{"compound": "low-density a-InGaZnO4 (ρ = 5.24 g/cm³)", "system": "Ga atom (bonded to 4 O; 2.39 Å from the defect) at an O vacancy holding two H (charge +2; as one H on metal and a hydroxyl; the missing O was bonded to 2 In and 2 Zn; nearest metals Zn at 1.9 Å, Zn at 2.0 Å, In at 2.3 Å, In at 2.7 Å and Ga at 3.5 Å)", "method": "r²SCAN", "remark": "such values missed their lab check; a learned potential made the glass", "quadrupole coupling C_Q of ⁷¹Ga [MHz]": 13.2, "field-gradient asymmetry η": 0.45}